Calculations on a surface N atom (bonded to 2 H and Si, and to Si of the adsorbate; donating an H bond to N; level with the adsorbate-free surface's top heavy atom; one of 2 alike) beside intact adsorbed SiH2Cl2 on β-Si3N4(10-10) with 4.5 NH2 and 4.5 NH per nm² (coverage 0.76 per nm²) with r²SCAN+rVV10 yield a length of the shortest nitrogen–hydrogen bond of 1.02 Å, a largest bonded N–H distance of 1.04 Å, a N-Si bond distance of 1.80 Å, a nitrogen–silicon bond distance to the adsorbate of 2.02 Å and a H···acceptor distance of the hydrogen bond donated to N of 1.97 Å.